First-principles data

thermal ALD of Rh on Rh(111) using RhH(CO)$_4$ and H$_2$O$_2$, doses: 10 Pa for 2 s then 100 Pa for 10 s, with 5 s purges | a mean-field microkinetic model on optB88-vdW//rev-vdW-DF2 (worse than guessing on published processes) (remark: this model missed its lab check; the model has no sink for the precursor's carbon, so any that stays limits growth; unlimited, CVD-like growth from an endless supply of gas) | net areal density of Rh atoms added per cycle at 100 °C: 26 atoms/nm² | net areal density of Rh atoms added per cycle at 200 °C: 16000 atoms/nm² | net areal density of Rh atoms added per cycle at 300 °C: 150000 atoms/nm² | net areal density of Rh atoms added per cycle at 400 °C: 140000 atoms/nm²